transition-state theory on HSE06-D3(BJ)//r2SCAN+rVV10 predicts that the reaction O-H* + HfCp(NMe2)3 → O-Hf(C5H5)(NMe2)2* + HNMe2 (HfCp(NMe2)3 = (cyclopentadienyl)tris(dimethylamido)hafnium) at a full inhibitor layer of benzotriazole (bound by benzotriazole + OH* → C6H4N3* + H2O; 2.1 per nm²) on amorphous SiO2 with 4.1 OH per nm² (1.45 nm² cell, gas at 10 Pa) (remark: not checked against measurements; from a constrained structure, not a true saddle; one patch of a glass that a learned potential made; the slab has a lower form; the top may be a constrained point on the way into the layer; with estimated vibrations) has an Arrhenius activation energy of the surface reaction starting from the adsorbed state at 250 °C of 0.47 eV, a log k (base 10, k in s⁻¹) for the surface reaction from the adsorbed state at 250 °C of 7.5, a log10(k_rev/s⁻¹) at 250 °C of 4.5 and a log10 of the reactive uptake coefficient at 250 °C of -2.3.
transition-state theory on optB88-vdW//r2SCAN+rVV10 predicts that the reaction F* + aniline → NHPh* + HF on a-Al2O3 surface covered with fluorine at 7.2 atoms/nm² (lateral cell area 1.11 nm², under 10 Pa of gas) (remark: r2SCAN+rVV10 missed its lab check on sticking probabilities; includes a rearrangement of the surface; one patch of a glass that a learned potential made; the slab has a lower form) has an Arrhenius activation energy of the surface reaction starting from the adsorbed state at 250 °C of 2.20 eV and a log k (base 10, k in s⁻¹) for the surface reaction from the adsorbed state at 250 °C of -8.2.
transition-state theory on optB88-vdW//r2SCAN+rVV10 predicts that the reaction SiH3(NiPr2) → SiH2(NiPr2)* + H* (SiH3(NiPr2) = (diisopropylamino)silane) at a full inhibitor layer of butanethiol (bound by BuSH → C4H9S* + ½ H2; 6.1 per nm²) on bare Cu(111) (1.48 nm² cell, gas at 10 Pa) (remark: not checked against measurements; a surface atom is drawn up, over an unknown barrier; from a constrained structure, not a true saddle; with estimated vibrations) has an Arrhenius activation energy of the surface reaction starting from the adsorbed state at 250 °C of 3.17 eV, a log k (base 10, k in s⁻¹) for the surface reaction from the adsorbed state at 250 °C of -18.1 and a log10 of the reactive uptake coefficient at 250 °C of -31.6.
transition-state theory on rev-vdW-DF2//r2SCAN+rVV10 predicts that the reaction HfCl4 → HfCl3* + Cl* at a full inhibitor layer of methanethiol (bound by MeSH → CH3S* + ½ H2; 6.3 per nm²), less one molecule per cell, on pristine Ru(0001) (lateral cell area 1.57 nm², under 10 Pa of gas) (remark: not checked against measurements; an unconfirmed saddle; the inhibitors move aside, over an unknown barrier; with estimated vibrations) has an Arrhenius activation energy of the surface reaction starting from the adsorbed state at 250 °C of 0.27 eV, a log k (base 10, k in s⁻¹) for the surface reaction from the adsorbed state at 250 °C of 10.5, a log10(k_rev/s⁻¹) at 250 °C of 10.8 and a log10 of the gross forward rate per site in s⁻¹ at 250 °C, not corrected for the reverse reaction of 4.1.
transition-state theory on r2SCAN+rVV10 predicts that the reaction BuNH2 → C4H11N* (in which the surface's N-Si bond parts; BuNH2 = butylamine) on amorphous Si3N4 surface with 4.3 NH2 nm⁻² and 4.3 NH nm⁻² (lateral cell area 1.16 nm², under 10 Pa of gas) (remark: this method missed its lab check on sticking probabilities; its edge-sharing tetrahedra may be unusually reactive; one patch of a glass that a learned potential made; the slab has a lower form) has an Arrhenius activation energy of the surface reaction starting from the adsorbed state at 250 °C of 0.98 eV, a log10 of the prefactor of the reaction from the adsorbed state in s⁻¹ at 250 °C of 13.2, a log k (base 10, k in s⁻¹) for the surface reaction from the adsorbed state at 250 °C of 3.7 and a log10 of the gross forward rate per site in s⁻¹ at 250 °C, not corrected for the reverse reaction of -2.8.
transition-state theory on r2SCAN+rVV10 gives the reaction HfCp(NMe2)3 → C11H22HfN3* + H* (by C-H scission; HfCp(NMe2)3 = (cyclopentadienyl)tris(dimethylamido)hafnium) at a full inhibitor layer of 1-hexyne (bound by BuCCH → C6H9* + ½ H2; 5.4 per nm²) on pristine W(110) (lateral cell area 1.48 nm², under 10 Pa of gas) (remark: not checked against measurements; from a constrained structure, not a true saddle; with estimated vibrations) an Arrhenius activation energy of the surface reaction starting from the adsorbed state at 250 °C of 4.96 eV, a log10 of the prefactor of the reaction from the adsorbed state in s⁻¹ at 250 °C of 8.2, a log k (base 10, k in s⁻¹) for the surface reaction from the adsorbed state at 250 °C of -39.6 and a log10 of the reactive uptake coefficient at 250 °C of -53.6.
transition-state theory on r2SCAN+rVV10 gives the reaction Hf(NMe2)4 → C8H23HfN4* + H* (by C-H scission, on the surface's metal atoms; Hf(NMe2)4 = tetrakis(dimethylamido)hafnium) at a full inhibitor layer of bis(dimethylamino)dimethylsilane (bound by SiMe2(NMe2)2 → SiC4H12N* + C2H6N*; 1.1 per nm²), less one molecule per cell, on clean TiN(100) (lateral cell area 1.78 nm², under 10 Pa of gas) (remark: not checked against measurements; with estimated vibrations) an Arrhenius activation energy of the surface reaction starting from the adsorbed state at 250 °C of 2.42 eV, a log10 of the prefactor of the reaction from the adsorbed state in s⁻¹ at 250 °C of 13.1, a log k (base 10, k in s⁻¹) for the surface reaction from the adsorbed state at 250 °C of -10.3 and a log10 of the reactive uptake coefficient at 250 °C of -4.8.
transition-state theory on r2SCAN+rVV10 predicts that the reaction Mo(NtBu)2(NMe2)2 → Mo(NtBu)(NMe2)2* + NtBu* (Mo(NtBu)2(NMe2)2 = bis(tert-butylimido)bis(dimethylamido)molybdenum) at a full inhibitor layer of acetic acid (bound by AcOH → C2H3O* + O* + ½ H2; 3.9 per nm²), less one molecule per cell, on pristine Mo(110) (lateral cell area 1.54 nm², under 10 Pa of gas) (remark: not checked against measurements; from a constrained structure, not a true saddle; the inhibitors move aside, over an unknown barrier; with estimated vibrations) has an Arrhenius activation energy of the surface reaction starting from the adsorbed state at 250 °C of 1.45 eV, a log10 of the prefactor of the reaction from the adsorbed state in s⁻¹ at 250 °C of 9.5, a log k (base 10, k in s⁻¹) for the surface reaction from the adsorbed state at 250 °C of -4.4, a log10(k_rev/s⁻¹) at 250 °C of -4.8 and a log10 of the reactive uptake coefficient at 250 °C of -12.8.
transition-state theory on ωB97M-V//r2SCAN+rVV10 predicts that the reaction HfCl4 → HfCl3* + Cl* at a full inhibitor layer of trimethoxy(propyl)silane (bound by Si(nPr)(OMe)3 + H* → SiC5H13O2* + CH4O; 2.5 per nm²) on amorphous HfO2 with 6.7 OH per 100 Å² of surface (lateral cell area 1.19 nm², under 10 Pa of gas) (remark: not checked against measurements; from a constrained structure, not a true saddle; one patch of a glass that a learned potential made; the top may be a constrained point on the way into the layer; with estimated vibrations) has an Arrhenius activation energy of the surface reaction starting from the adsorbed state at 250 °C of 0.66 eV, a log k (base 10, k in s⁻¹) for the surface reaction from the adsorbed state at 250 °C of 7.1 and a log10 of the gross forward rate per site in s⁻¹ at 250 °C, not corrected for the reverse reaction of 4.1.